Q: What does CHGNet 0.3.0 (machine-learned potential) give for a sheet of S2 W1 (under an in-plane biaxial strain of +1%)?
A: The strain energy is 1.849 meV per atom and the mean in-plane stress (σxx + σyy)/2 (negative in compression) is 0.871 N/m.

Task: estimate the PET-OMat-S (machine-learned potential) result for MgLu2S4 (Fd-3m) (+1.2% biaxial strain in the (001) plane).
Answer: strain energy 1.602 meV per atom and mean in-plane stress (negative in compression) 0.838 GPa

Task: estimate the spline MEAM (force field) result for open-framework Si (Si24) (-0.75% biaxial strain parallel to (001)).
Answer: strain energy 1.792 meV per atom and mean in-plane stress (negative in compression) -1.805 GPa

Task: estimate the MACE-MPA-0 (machine-learned potential) result for rutile FeF2 (P42/mnm) (+1.12% shear strain between [110] and [001]).
Answer: strain energy 0.141 meV per atom and shearing stress 0.315 GPa

Q: What does DFT (PBE) give for Cu4 O1 S1 (P-43m) (+1% strain applied along the [111] axis)?
A: The strain energy is 0.119 meV per atom.

Task: estimate the DFT-LDA result for B20 CoSi (-0.5% biaxial strain parallel to (001)).
Answer: strain energy 0.733 meV per atom and mean in-plane stress (negative in compression) -2.298 GPa

Q: What does DFT (PBEsol) give for As1 I1 Mg2 (R3m) (+3% biaxial strain parallel to (0001))?
A: The strain energy is 13.03 meV per atom and the mean in-plane stress (negative in compression) is 2.127 GPa.

Task: estimate the r2SCAN meta-GGA result for Hf1 Zr1 (P-6m2) (-3% biaxial strain parallel to (0001)) (remark: doubtful).
Answer: strain energy 25.93 meV per atom

Q: What does PET-OMAD-S (machine-learned potential) give for a sheet of GeSe (+2.4% uniaxial strain along a shortest lattice vector)?
A: The strain energy is 1.899 meV per atom and the in-plane uniaxial stress (+ tensile, − compressive) is 0.638 N/m.

Task: estimate the PET-OMAD-S (machine-learned potential) result for rock-salt ScN (Fm-3m) (+1.5% shear strain between [001] and [110]).
Answer: strain energy 1.324 meV per atom and shearing stress 2.509 GPa

Task: estimate the DFT (PBEsol) result for HfZrTi2Nb2N6 (P3m1) (-1.2% biaxial strain in the (0001) plane) (remark: doubtful).
Answer: strain energy 4.873 meV per atom

Task: estimate the DFT-LDA result for half-Heusler YPtBi (+0.8% strain applied along the [001] axis).
Answer: strain energy 0.581 meV per atom and uniaxial stress (+ tensile, − compressive) 0.971 GPa

Task: estimate the MACE-MPA-0 (machine-learned potential) result for Ge5 Si1 (P3m1) (+2.25% biaxial strain parallel to (11-20)).
Answer: strain energy 10.78 meV per atom and mean in-plane stress (negative in compression) 3.230 GPa

Task: estimate the PET-MAD-S 1.6 (machine-learned potential) result for In1 P1 (+0.75% strain applied along the [110] axis).
Answer: strain energy 0.247 meV per atom and uniaxial stress (+ tensile, − compressive) 0.510 GPa

Q: What does PET-MAD-S 1.6+D3(BJ) (machine-learned potential) give for Al2 Ga1 In3 N6 (P3m1) (-0.75% strain applied along the [1-100] axis)?
A: The strain energy is 0.526 meV per atom and the uniaxial stress (+ tensile, − compressive) is -1.677 GPa.

Task: estimate the DFT (PBEsol) result for cuprite-type Ag2O (-0.5% biaxial strain parallel to (001)).
Answer: strain energy -0.007 meV per atom and mean in-plane stress (negative in compression) -0.011 GPa